r²SCAN+U gives orthorhombic YCrWO6 (0 0 1) (space group Pna2_1) (half a layer of YO2 termination above O) an avg. surface energy γs of 1.51 J/m², an occupied surface-state energy relative to the VBM of 1.05 eV and a half the trace of the mean surface stress tensor (tensile positive) of 0.5 N/m.

r²SCAN with HSE06 band edges predicts that chromium replacing barium in orthorhombic Ba2Sn (space group Pnma) (4c site (0.15, 0.25, 0.58), most favorable growth conditions for this defect) (remark: further charges may be stable) has a formation energy (EF = Eg/2) of 1.75 eV.

r²SCAN+rVV10 predicts that the (011) surface of SrLaBi2S6 (space group P21/c) (ending in S over S and Bi, from the bulk band edges) has an EA of 4.2 eV.

r²SCAN+rVV10 predicts that hexagonal La3ZrSb5 (11-20) (space group P6_3/mcm) (Sb termination above 2 La) has an outward displacement of the outermost Sb atoms relative to the slab centre of -0.08 angstrom.

HSE predicts that the (111) surface of Hg2GeO4 (space group Fddd) (ending in Hg over O, from the bulk band edges) has an EA of 4.5 eV.

HSE gives monoclinic SmMoO4F (0 0 1) (space group P2_1/c) (O termination above F (out of OF), O (out of OF) and Mo, from the bulk band edges) (remark: 4f levels left out) an ionisation energy of 9.7 eV.

r²SCAN gives eta-Ti3N2 (0001) (Ti termination above N) a work function Φ of 4.8 eV.

r²SCAN with HSE06 band edges predicts that tellurium replacing arsenic in rhombohedral Ti2Ru3As2 (space group R3m) (Wyck. 3a, frac. coords. 0 0 0.74) (remark: further charges may be stable) has a donor level (+/0) above Ev of 0.89 eV and a donor level (+/0) below Ec of 0.00 eV.

r²SCAN with HSE06 band edges gives a vacancy on the oxygen sublattice in beta-dicalcium silicate (Wyckoff 4e, fractional coordinates (0.15, 0.17, 0.14), defect formation energy minimized over allowed chemical potentials) a formation energy (EF = Eg/2) of 0.45 eV.

r²SCAN+rVV10 with HSE06 band edges gives nitrogen replacing selenium in monoclinic Mg3Se2S (space group Cc) (Wyckoff site 4a, (x, y, z) = (0.38, 0.25, 0.63), atomic chemical potentials minimizing the defect formation energy) a formation energy (EF = Eg/2) of 1.55 eV.

r²SCAN predicts that the (1 0 -2) surface of urusovite (CuAlO(AsO4)) (O termination above O) has an on-site magnetic moment μ of the outermost Cu atoms of 0.64 Bohr magnetons.

r²SCAN predicts that monoclinic Rb2NaAl6F21 (space group C2) has an E_form of -3.7 eV per atom.